First-principles data

| crystal | symmetry | functional | electron effective mass [m_e] |
|---|---|---|---|
| cubic LiTiPdIn | F-43m | BEEF-vdW | 1.44 |